Simulation summary

r2SCAN+rVV10 gives Co_5 cluster on the clean AlN(10-10) surface (minimum-energy configuration found, non-reacted with the surface) (remark: this method missed its lab check; the program warned about an electronic state; the reference is hcp Co, though this method puts fcc lower) a formation energy per metal atom (reference: bulk metal) of 1.35 eV.